Computed values

Compound & Symmetry & System & Theory & Remark & Electron affinity [eV] \\
\hline
orthorhombic Al2 Ba3 N4(001) slab & Pnna & outermost layer 3 Ba, subsurface 2 N, from the bulk band edges & HSE06 hybrid DFT & The ionisation energy lies outside the usual range, so it may be wrong & -0.91 \\
K3OCl & Pnma & (010) surface, ending in KCl over K, from the bulk band edges & HSE06 hybrid DFT & - & 0.78 \\